With r2SCAN meta-GGA, we obtain for Ti at the Σ19 (331)[1-10] symmetric tilt grain boundary in fcc Cu (substituting for Cu, 0.9 solute atoms per nm²) a shortest Ti-Cu contact of 2.56 angstrom, a net atomic charge of the Ti solute from Bader analysis of 1.41 e and an expansion normal to the boundary relative to the clean boundary of 0.02 angstrom.